{"formula": "BeTe", "sg": "F-43m", "case": "in shear on (111) along [-1-12], other stresses relaxed", "xc": "r2SCAN", "volume change (at 21% shear strain) [%]": 0.5, "volume change (at 24.5% shear strain) [%]": 0.9, "volume change (at 28% shear strain) [%]": 1.5, "volume change (at 29.8% shear strain) [%]": 2.2, "volume change (at 30.6% shear strain) [%]": 2.6, "volume change (at 31.5% shear strain) [%]": 3.5}
{"formula": "reaction SiHCl3* → SiHCl2* + Cl* on Si-terminated IrSi(011) (axes b < a < c) precovered with 7.6 Cl per nm²", "case": "lateral cell area: 1.57 nm²", "xc": "harmonic transition-state theory on optB88-vdW//rev-vdW-DF2", "remark": "the same calculation in rev-vdW-DF2 missed its lab check on clean surfaces' barriers; the layer rearranges into a higher form than its reference, and a lower one may exist; may be too fast, as any rise to the separated fragments isn't counted", "log10 of the forward rate constant in s⁻¹ (200 °C)": -8.6, "log10 of the forward rate constant in s⁻¹ (300 °C)": -5.1, "log10 of the forward rate constant in s⁻¹ (400 °C)": -2.6, "log10 of the reaction probability per collision from the gas (300 °C, if the layer doesn't block it)": -17.4}
{"formula": "zircon-type HfSiO₄", "case": "aluminum incorporated on the silicon sublattice adjacent to yttrium incorporated on the hafnium sublattice, charge -1, spin 1/2, about Cs symmetry, nucleus: Hf with 8 O at 2.11 to 2.27 Å, 4.27 Å from the atom with the most spin", "xc": "PBEsol on HSE06 geometries", "net spin on the atom (in its Voronoi cell) [electrons]": -0.001}
{"formula": "O3 W1", "sg": "P2₁/c, monoclinic", "case": "platinum incorporated on the tungsten sublattice, using elemental reference phases for the atomic chemical potentials", "xc": "rev-vdW-DF2 with HSE06 band edges", "remark": "not checked against measurements", "formation energy with Fermi level in mid gap [eV]": 9.24, "most stable charge with Fermi level in mid gap [e]": -2}
{"formula": "adsorbate-free Ir(111)", "case": "surface Ir atom (bonded to 9 Ir, and to Cl and W of the adsorbate; 0.1 Å above the adsorbate-free surface's top heavy atom; one of 2 alike) beside the adsorbed product of the step WCl4* → WCl3* + Cl* (earlier: WCl5 dissociates at its bond to Cl), areal coverage of 0.98 per square nanometer", "xc": "RPBE ΔSCF on r²SCAN+rVV10 geometries", "remark": "its lab check passed, but had no case like this; the product may have lower forms", "core-level Ir 4f7/2 binding energy (from the Fermi level, calibrated to one measured line) [eV]": 60.52, "core-level Ir 4f7/2 binding-energy shift (relative to the substrate's own line) [eV]": -0.29}
{"formula": "amorphous In-Ga oxide (In:Ga = 1:1)", "case": "O atom (bonded to 1 In and 2 Ga; 2.58 Å from the defect) at interstitial H (charge -1; as H on metal; nearest metals Ga at 1.7 Å, Ga at 2.0 Å, In at 3.1 Å, In at 3.1 Å and In at 3.3 Å)", "xc": "HSE06 on r²SCAN geometries", "remark": "such values missed their lab check; a learned potential made the glass; usually not the lowest form at this charge", "quadrupole coupling C_Q of ¹⁷O [MHz]": 5.46}
{"formula": "bare monoclinic HfO2(-111)", "case": "C atom (in C2H6N; bonded to 3 H and N; one of 4 alike) of the adsorbed product of the step Hf(NMe2)3* → Hf(NMe2)2* + NMe2* (earlier: Hf(NMe2)4 dissociates at its bond to NMe2), coverage 0.76 per nm²", "xc": "r²SCAN+rVV10", "remark": "the product may have lower forms", "bond length C-H [Å]": 1.10, "bond length C-N [Å]": 1.45, "height above the adsorbate-free surface's top heavy atom [Å]": 1.8}
{"formula": "m-Hf₀.₅Zr₀.₅O₂ (space group P21/c) with substitutional Y at 6.25% of cation sites and H at 3.12% of anion sites", "case": "zero stress, one Hf₁₅Zr₁₅Y₂O₆₂H₂ special quasirandom structure (SQS)", "xc": "r2SCAN", "remark": "not checked against measurements", "energy relative to the polar Pca21 phase [meV per formula unit]": -47.5}